[G0W0 from r2SCAN] DySBr (No. 59) (remark: 4f levels left out): smallest direct quasiparticle gap from G0W0 on top of r2SCAN = 4.64 eV, lowest direct bandgap relative to the fundamental bandgap (one-shot GW from r2SCAN) = 0.00 eV
[HSE06 hybrid DFT] β-NaFeO2-type CdGeN2: computed energy band gap = 2.2 eV
[r2SCAN meta-GGA] FeVO3 (No. 33): mean atomic volume = 10 Å3/atom
[r2SCAN meta-GGA] Ag3PO4 (No. 161): formation energy = -1.2 eV/atom [expt.: Ag3PO4 (P-43n): formation enthalpy -1005 kJ/mol (298 K)]
[r2SCAN meta-GGA] Li3SbS4 (No. 152): formation energy = -0.9 eV/atom
[r2SCAN meta-GGA] Nb3Si2 (No. 127): magnetization M = 0.0 μ_B/atom
[HSE06 hybrid DFT] Lu2O3 (R-3c): computed smallest valence-to-conduction band separation at the same k-point = 5.86 eV, ρ = 9.63 g/cm3 [expt.: Lu2O3 (Ia-3): density 9.41 g/cm³; Lu2O3 (cubic, Ia-3): band gap 5.8 eV]
[r2SCAN meta-GGA] Pd5TlAs (No. 123): ρ = 11.66 g/cm3, cohesive energy = 4.01 eV/atom, density of states at the Fermi energy = 0.15 per eV per atom
[r2SCAN+rVV10] LiY(BH4)4 (No. 111): formation energy = -0.3 eV/atom
[HSE06 hybrid DFT] K3Ag2Au7Se6 (No. 12): magnetization M = 0.0 μ_B/atom
[r2SCAN+U] NiPtCl6 (No. 148): bulk modulus B_0 = 44 GPa
[r2SCAN meta-GGA] Nd3Mn4Rh9B2 (No. 191) (remark: 4f moments left out): maximum on-site magnetic moment = 3.79 μB, J_s = 0.00 T, spin polarization ratio at the Fermi energy (absolute value) = 0.0 %, min(E_non-FM) − E_FM = -43 meV per magnetic atom
[r2SCAN meta-GGA] BaFe2As2 (No. 139): computed energy band gap = 0.0 eV [expt.: BaFe2As2 (phase not stated): band gap 0 eV (a metal, no gap)]
[the free ion's multiplets] Na2EuScO4 (No. 166): effective paramagnetic moment μ_eff of the isolated f-electron ion at 300 K = 3.1 μB
[DFT (PBEsol)] CoV4Te4 (No. 87): formation energy = -0.3 eV/atom
[r2SCAN meta-GGA] LaCoRuSi2 (No. 119): mean atomic volume = 17 Å3/atom
[DFT (PBE)] Fe3CoSi4 (R3): ρ = 6.36 g/cm3, signed distance to the hull of all other phases (positive above) = 7 meV atom⁻¹, cohesive energy = 5.27 eV/atom, density of states at the Fermi energy = 0.77 per eV per atom
[r2SCAN meta-GGA] Cd3V2O8 (C2/m): magnetization M = 0.0 μ_B/atom
[HSE06+D3] Lu2Po2S (No. 166): mean atomic volume = 28 Å3/atom
[r2SCAN meta-GGA] BaCeO3 (No. 74): ρ = 6.30 g/cm3, signed distance to the hull of all other phases (positive above) = -38 meV atom⁻¹, cohesive energy = 6.33 eV/atom [expt.: BaCeO3 (tetragonal perovskite): density 6.363 g/cm³ (theoretical density)]
[r2SCAN meta-GGA] Na2Ta2CSb2 (No. 139): magnetization M = 0.0 μ_B/atom
[r2SCAN meta-GGA] Sc2Mo2AlC3 (P63/mmc): maximum on-site magnetic moment = 0.16 μB, J_s = 0.01 T, spin polarization ratio at the Fermi energy (absolute value) = 17 %, min(E_non-FM) − E_FM = 5 meV per magnetic atom
[r2SCAN meta-GGA] La3Au3Bi4 (No. 220): ρ = 10.90 g/cm3, signed distance to the hull of all other phases (positive above) = -73 meV atom⁻¹, cohesive energy = 4.06 eV/atom
[r2SCAN meta-GGA] AgZn2InTe4 (No. 121): ρ = 5.74 g/cm3, signed distance to the hull of all other phases (positive above) = 11 meV atom⁻¹, cohesive energy = 2.62 eV/atom